- K2Pt3Ge4 [I4/mmm]: r2SCAN+rVV10 shear modulus μ 16 GPa, elastic modulus 45 GPa
- Li9Mo13O24 [C2/m]: r2SCAN+U shear modulus μ 43 GPa, elastic modulus 112 GPa
- NaGeO(OH)3 [R-3, rhombohedral]: r2SCAN+rVV10 shear modulus μ 21 GPa, elastic modulus 54 GPa
- PaAs [Fm-3m, cubic]: PBEsol shear modulus μ 57 GPa, elastic modulus 148 GPa